Calculated properties

We ran r2SCAN on In$_8$PdSr$_2$ in P4/mmm and found that its magnitude of C$_Q$(Pd) is 19.3 MHz and its highest Pd NQR frequency is 5.79 MHz.

We ran r2SCAN on Cs2Li3AlO4 in Ibam and found that its magnitude of C$_Q$(Al) is 8.94 MHz, its highest Al NQR frequency is 2.68 MHz, its principal EFG component V$_{zz}$ at the O site is 1.80 ×10²¹ V/m², its asymmetry parameter of the electric field gradient at O is 0.78, its magnitude of C$_Q$(O) is 1.12 MHz and its highest O NQR frequency is 0.306 MHz.